First-principles data

- InGaZnO4 (amorphous), In atom (bonded to 5 O; 3.83 Å from the defect) at interstitial H (charge +1; as a hydroxyl; nearest metals In at 2.4 Å, In at 2.6 Å, Ga at 2.9 Å, In at 3.0 Å and Ga at 3.1 Å): r²SCAN (remark: not checked against measurements; a learned potential made the glass; without the cell's charged background, about 0.2 eV higher per unit of positive charge; with the core hole its sign may differ) initial-state In 1s binding energy relative to the average for indium in the defect-free film -0.36 eV, In 1s binding energy shift without final-state effects, relative to the same atom in the absence of the defect 0.04 eV